First-principles data

r²SCAN run on theta-aluminium oxide (space group C2/m), point defect Cl_i, in the lowest form on its migration path (remark: not checked against measurements) finished: V_rel (q = -1, EF = VBM) = 17.2 Å3, V_rel (q = -1, EF = CBM) = 10.0 Å3
PBEsol run on CsCl-type ruthenium aluminide, point defect Li_Ru (remark: not checked against measurements) finished: V_rel = 1.4 Å3, strain derivative of the formation energy under tensile biaxial strain in the (001) plane = -20 meV/%, dE_f/dε (uniaxial stress ∥ [100], tensile ε > 0) = -7 meV/%
DD-r²SCAN run on m-hafnium dioxide, Si_Hf-V_O associate, in its lowest form at each charge (remark: not checked against measurements) finished: V_rel (q = +2, EF = VBM) = -2.6 Å3, V_rel (q = +2, EF = CBM) = -0.1 Å3, formation energy shift per percent of tensile biaxial (001) strain, q = +2, at EF = EV = 193 meV/%, dE_f/dε (uniaxial stress ∥ [100], tensile ε > 0, q = +2, EF = E_VBM) = 84 meV/%
r²SCAN run on B20 cobalt monosilicide (space group P213), point defect Sn_Co (remark: not checked against measurements) finished: V_rel = 15.4 Å3, strain derivative of the formation energy under tensile biaxial strain in the (001) plane = -292 meV/%, dE_f/dε (uniaxial stress ∥ [100], tensile ε > 0) = -105 meV/%
r²SCAN run on tantalum mononitride (TaN) (space group P-6m2), B_i migration, at rest B takes a site of N and pushes that atom out, at the highest saddle for diffusion within the (001) plane, B next to 2 N (remark: rough, from a coarse k-mesh) finished: V_rel = 7.8 Å3
r²SCAN run on anatase titania (space group I41/amd), point defect Cu_Ti, in its lowest form at each charge (remark: not checked against measurements) finished: V_rel (q = -1, EF = VBM) = -1.1 Å3, V_rel (q = -1, EF = CBM) = -0.5 Å3
r²SCAN run on C-type scandium(III) oxide, point defect H_i, in its lowest form at each charge (remark: not checked against measurements) finished: V_rel (q = -1, EF = VBM) = 3.6 Å3, V_rel (q = -1, EF = CBM) = 2.2 Å3, formation energy shift per percent of tensile biaxial (001) strain, q = -1, at EF = EV = -45 meV/%, rate of change of the formation energy with uniaxial-stress tensile strain along [110], q = -1, Fermi energy at the valence band edge, lowest value over orientations = -27 meV/%, upper limit over orientations of the formation energy vs. tensile strain slope, uniaxial stress along [110], charge -1, Fermi energy at the valence band edge = -7 meV/%
DD-r²SCAN run on monoclinic ZrO2 (space group P21/c), Si on Zr's site next to interstitial F, in its lowest form at each charge (remark: not checked against measurements) finished: V_rel (q = -1, EF = VBM) = 18.1 Å3, V_rel (q = -1, EF = CBM) = 17.7 Å3, formation energy shift per percent of tensile biaxial (001) strain, q = -1, at EF = EV = -133 meV/%, dE_f/dε (uniaxial stress ∥ [100], tensile ε > 0, q = -1, EF = E_VBM) = -139 meV/%
DD-r²SCAN run on IGZO (InGaZnO4) (space group P2/m), Hf_In-O_i associate, with its cations ordered, in its lowest form at each charge (remark: not checked against measurements) finished: V_rel (q = +1, EF = VBM) = 10.1 Å3, V_rel (q = +1, EF = CBM) = 13.8 Å3, formation energy shift per percent of tensile biaxial (001) strain, q = +1, at EF = EV = -12 meV/%, dE_f/dε (uniaxial stress ∥ [100], tensile ε > 0, q = +1, EF = E_VBM) = -51 meV/%
r²SCAN run on zinc-blende GaAs (space group F-43m), Ge on Ga's site next to a vacancy of Ga, in the lowest form on its migration path (remark: this method missed its lab check) finished: V_rel (q = -2, EF = VBM) = -14.4 Å3, V_rel (q = -2, EF = CBM) = -49.9 Å3
RPBE run on aluminum (Al) (space group Fm-3m), point defect Y_Al (remark: the same calculation in PBEsol missed its lab check) finished: V_rel = 18.1 Å3, strain derivative of the formation energy under tensile biaxial strain in the (111) plane = -92 meV/%, dE_f/dε (uniaxial stress ∥ [100], tensile ε > 0) = -25 meV/%
DD-r²SCAN run on β-silicon nitride, point defect Pt_i, in its lowest form at each charge (remark: not checked against measurements) finished: V_rel (q = +1, EF = VBM) = 3.7 Å3, V_rel (q = +1, EF = CBM) = 5.9 Å3